First-principles data

* SrMg12 (I4/mmm): r²SCAN phonon-limited resistivity at 300 K 13 μΩ cm
* Ag7Pt (Fm-3m): PBEsol + spin-orbit coupling phonon-limited resistivity at 300 K 3 μΩ cm
* YPt2B2C (yttrium platinum borocarbide) (I4/mmm): r²SCAN phonon-limited resistivity at 300 K 45 μΩ cm
* CuErSb2 (P4/nmm): r²SCAN phonon-limited resistivity at 300 K 20 μΩ cm
* LaMgPd2P2 (P-3m1): r²SCAN phonon-limited resistivity at 300 K 49 μΩ cm
* CuIr2Ca2 (Immm): PBEsol + spin-orbit coupling phonon-limited resistivity at 300 K 14 μΩ cm
* inverse Heusler AlCoFe2: GGA-PBEsol phonon-limited resistivity at 300 K 12 μΩ cm
* Y3Si5 (Fdd2): r²SCAN phonon-limited resistivity at 300 K 77 μΩ cm